Computed values

According to PET-OMat-S (machine-learned potential), LuSbPNF2 (Pm) (+0.8% biaxial strain in the (010) plane) has an energy relative to the unstrained structure of 0.987 meV/atom and an average in-plane stress (σ_xx + σ_yy)/2 (tensile > 0) of 1.008 GPa.
According to GFN1-xTB (tight binding), wurtzite BN (+2% biaxial strain in the (10-10) plane, other dimensions held) has an energy relative to the unstrained structure of 14.73 meV/atom and an average in-plane stress (σ_xx + σ_yy)/2 (tensile > 0) of 19.13 GPa.